Computed values

When AgGaHgSe3 in #9 is calculated with r²SCAN+rVV10, averaged at 300 K, the average effective mass of holes is 0.99 m_0.
When MgNaSb in #129 is calculated with a calculation of effective masses (r²SCAN on HSE06's structure, without spin-orbit coupling), the average effective mass of holes is 0.49 m_0, the conduction-band density of states effective mass is 1.10 m_0, the m*e along the lightest axis is 0.39 m_0, the maximum directional electron effective mass is 0.50 m_0, the energy separation to the next conduction band at the CBM is 0.25 eV and the hole density-of-states effective mass is 2.70 m_0.
We ran r²SCAN+rVV10, averaged at 300 K on Cs2AuSbCl6 in Fm-3m and found that its average effective mass of holes is 0.31 m_0.
We ran r²SCAN, averaged at 300 K on Li2O6SnTe in #146 and found that its average effective mass of holes is 4.02 m_0.